DFT results

InNaGe (space group F-43m, #216), Hg on the Na site, sublattice concentration 1/8; r²SCAN; substitution energy 1.51 eV
ordered In0.6Ga0.4N (space group Cm, #8), Si on the N site (site 2 of 5), sublattice concentration 1/15; SCAN+rVV10 (remark: doubtful: it includes the strain energy of another functional's geometry); substitution energy 3.90 eV